VSiC2 (P3m1, No. 156) was studied in AM05 (remark: doubtful: it includes the strain energy of another functional's geometry), where its ΔH_f equals 0.08 eV atom⁻¹. KNaBeGeCl6 (R3, No. 146) (-1% biaxial strain parallel to (0001)) was studied in PET-OMat-S+D3(BJ) (machine-learned potential) (remark: doubtful: it relaxed to a cell whose proportions differ from the given one's by over 8%), where its mean atomic volume equals 27.2 Å³/atom. NaRhS2 (P-3m1, No. 164) was studied in LDA (remark: without LO-TO splitting), where its top zone-centre optical mode equals 338 cm-1. Te2SeSO8 (Cm, No. 8) (+0.5% [010] uniaxial strain) was studied in GLLB-SC, where its calculated bandgap equals 4.79 eV.